First-principles data

Calculations on gaseous HfCl3(O2CH) (name: trichloro(formato)hafnium) with ωB97X-D3(BJ) yield a shortest Hf-Cl distance (center to ligand) of 2.322 Å, a longest Hf-Cl distance (center to ligand) of 2.333 Å, a shortest Hf-O distance (center to ligand) of 2.162 Å, a longest Hf-O distance (center to ligand) of 2.235 Å, a smallest Cl-Hf-Cl angle of 103 degrees and a largest Cl-Hf-Cl angle of 114 degrees.